Computed values

Compound  Case  Method  Remark  Adsorption energy with surface reaction, referenced to the gas-phase molecule (exothermic negative) [eV]
ClF3 adsorbed on bare Si(100), with buckled dimers (p(2×2))  coverage 0.85 per nm², reacted: split into Cl (on Si) and 3 × F (on Si), 3 Cl-F bonds opened  ωB97M-V//r²SCAN+rVV10  the same calculation in r2SCAN+rVV10 missed its lab check  -15.73